DFT results

crystal & system & theory & remark & E$_{el}$(quartet) − E$_{el}$(doublet) [eV] \\
\hline
gaseous PdF(hfac)⁺ & doublet, cation of: fluoro(hexafluoroacetylacetonato)palladium & B2GP-PLYP-D3(BJ)//ωB97X-D3(BJ) & spin-contaminated & 0.40 \\
gaseous Fe(chd)(CO)3⁺ & doublet, cation of: tricarbonyl(1,3-cyclohexadiene)iron & ωB97M-V//ωB97X-D3(BJ) & - & 0.41 \\